First-principles data

[LDA] HfRu2FeC (P2/m), Nb substituting for Hf, 1 in 6: N(E) within ~0.4 eV of EF = 0.525 states/eV per atom
[HISS] ZnV2O6 (Amm2), (110) surface plane, 3.7 Å film: electron affinity (EA) = 4.46 eV
[r2SCAN] Mg5Rh6Sn (C2/m): a-axis lattice constant = 4.399 Å, unit-cell parameter b = 13.18 Å, c-axis lattice parameter = 6.211 Å
[r2SCAN] HfRuRhIn (F-43m), substitutional Ga on the In site, 1 in 8: a-axis lattice constant = 6.395 Å, average nearest-neighbor distance at the 8-coordinate dopant site = 2.719 Å, volume change per atom = -1.013 %
[HSE06] Zr2Rh2InGa (Amm2): calculated E_gap = 0.00 eV
[vdW-DF3-opt1] Hf3TiSe8 (R-3m), two-dimensional (2D) nanosheet, 1 layer (remark: doubtful: it includes the strain energy of another functional's geometry): formation energy per atom = -1.22 eV/atom
[WC] SrLaAu3 (Cmcm), (001) surface plane, 4.6 Å film (remark: doubtful: it includes the strain energy of another functional's geometry): surface energy σ = 1.15 J/m^2
[BEEF-vdW] TaNb2WCo8 (P3m1), substitutional vanadium on the Nb site (next to 12 Co, 1 Nb and 3 W), 1 in 6: N(E) within ~0.4 eV of EF = 1.526 states/eV per atom
[r²SCAN+D3(BJ)] NiNb2S4Se2 (C2/m), two-dimensional (2D) nanosheet, 1 layer: E_vac − EF = 5.47 eV
[rev-vdW-DF2] Hf2Nb2C3 (C2/m): N(E) within ~0.2 eV of EF = 0.309 states/eV per atom
[LDA] NiAg8 (I4/mmm), neutral O interstitial, 27-atom cell: N(E) within ~0.4 eV of EF = 0.445 states/eV per atom, total magnetic moment per cell = 0.000 Bohr magnetons, highest spin magnetic moment among all atomic sites = 0.000 Bohr magnetons
[HSE06] Mg3Au2In3Ge (Cm): N(E) within ~0.4 eV of EF = 0.286 states/eV per atom